Calculated properties

tetragonal Mg2NiAg (P4/mmm), (110) facet, 19.5 Å film / LDA (remark: doubtful: it includes the strain energy of another functional's geometry) / surface formation energy 1.24 J m-2
GePbC (P-3m1), (11-20) surface, 3.9 Å film / LDA (remark: doubtful: it includes the strain energy of another functional's geometry) / surface formation energy 0.92 J m-2
hexagonal ordered Na0.5Li0.5O (P6_3/mmc), (11-20) facet, 6.6 Å film / WC (remark: doubtful: it includes the strain energy of another functional's geometry) / surface formation energy 0.84 J m-2
tetragonal VIr2 (I4_1/amd), (001) facet, 17.3 Å film / PBEsol / surface formation energy 3.64 J m-2
VMo2 (Cmcm), (010) surface, 6.5 Å film / r2SCAN+D3(BJ) / surface formation energy 3.73 J m-2
rhombohedral Pd (R-3m), (0001) facet, 6.8 Å film / PET-OMat-S (machine-learned potential) / surface formation energy 1.21 J m-2 [expt.: Pd (fcc, Fm-3m): mean surface energy = 2.1 J/m²]
tetragonal Mg3VRh4 (P4/mmm), (110) facet, 6.5 Å film / PET-OMat-S (machine-learned potential) / surface formation energy 1.61 J m-2
tetragonal Ir2Ni (I4/mmm), (001) facet, 10.8 Å film / vdW-DF3-opt1 (remark: doubtful: it includes the strain energy of another functional's geometry) / surface formation energy 3.48 J m-2
monoclinic Mo3Al8 (C2/m), (100) facet, 4.5 Å film / HSE06 (remark: doubtful: it includes the strain energy of another functional's geometry) / surface formation energy 2.33 J m-2
monoclinic NbPtGe (P2_1/m), (010) facet, 5.8 Å film / r2SCAN / surface formation energy 1.98 J m-2
Sc3RhGa2 (P4/mmm), (110) surface, 9.3 Å film / r2SCAN / surface formation energy 1.38 J m-2
monoclinic Ca2Rh2Sb (C2/c), (100) facet, 9.6 Å film / r2SCAN / surface formation energy 1.19 J m-2
orthorhombic Pd2Al (Pnma), (100) facet, 10.8 Å film / HISS+SOC (remark: doubtful: it includes the strain energy of another functional's geometry) / surface formation energy 1.69 J m-2
hexagonal ordered V2Ge0.5Si0.5N (P-6m2), (11-20) facet, 4.4 Å film / r2SCAN / surface formation energy 1.96 J m-2
orthorhombic AuAg4In (Cmmm), (100) facet, 6.1 Å film / LDA (remark: doubtful: it includes the strain energy of another functional's geometry) / surface formation energy 1.19 J m-2
NdCoGe2 (Cmcm), (001) surface, 4.1 Å film / PBEsol / surface formation energy 1.30 J m-2
orthorhombic Ca2ZnO3 (Cmc2_1), (100) facet, 11.2 Å film / HSE12s (remark: doubtful: it includes the strain energy of another functional's geometry) / surface formation energy 0.88 J m-2
hcp Ru, (10-11) facet, 10.2 Å film / MS-B86bl (remark: doubtful: it includes the strain energy of another functional's geometry) / surface formation energy 3.25 J m-2
monoclinic ordered Sr0.5Ca0.5O2 (C2/m), (010) facet, 4.7 Å film / r2SCAN / surface formation energy 0.68 J m-2
tetragonal TiGeO4 (I-4m2), (100) facet, 9.3 Å film / PBEsol / surface formation energy 0.97 J m-2
monoclinic ScSbO4 (P2_1/c), (001) facet, 7.9 Å film / r2SCAN+D3(BJ) / surface formation energy 1.77 J m-2
monoclinic Ga2V2O7 (C2/m), (110) facet, 9.7 Å film / HISS (remark: doubtful: it includes the strain energy of another functional's geometry) / surface formation energy 0.32 J m-2
tetragonal LaPd2GeSb (P4/nmm), (110) facet, 8.9 Å film / PBEsol / surface formation energy 1.17 J m-2
rhombohedral ScO (R-3m), (11-20) facet, 8.2 Å film / r2SCAN / surface formation energy 1.23 J m-2